Within HSE06, a (01-12)-oriented ilmenite-type MgSnO3 surface (top layer 2 O, then MgSn, from the bulk band edges) is found to have an electron affinity (EA) of 3.11 eV. Within HSE06, a (001)-oriented Ba2NiF6 surface in #139 (top layer a half-occupied layer of Ba, then F, from the bulk band edges) is found to have an electron affinity (EA) of 0.29 eV.